Zn₂Pd₂La₄BC [I4/mmm] (uniaxial strain ε = +1.2% along [100]) was studied in GGA-PBEsol, where its mean atomic volume equals 22.5 A^3/atom.
Within GGA-PBEsol, NiFe₅ [P4/mmm] (uniaxial strain ε = +1.5% along [001]) (remark: not the ground state) is found to have a mean atomic volume of 11.1 A^3/atom.
Within DFT-LDA, Ti₃ZrGe₂ [I4mm] is found to have a mean atomic volume of 16.3 A^3/atom.
SnGe₆C [Cm] was studied in r²SCAN, where its mean atomic volume equals 21.0 A^3/atom.
Within MS0, AlScN₂ [P4̄m2] is found to have a mean atomic volume of 12.5 A^3/atom.
Nb₅TaLi₂O₁₆ [P1] was studied in r²SCAN, where its mean atomic volume equals 11.5 A^3/atom.
In3SbTe2 [Immm] (at 1 GPa) was studied in r²SCAN, where its mean atomic volume equals 28.8 A^3/atom.
PdAlSn [F-43m] was studied in PET-OMAD-S (machine-learned potential), where its mean atomic volume equals 19.3 A^3/atom.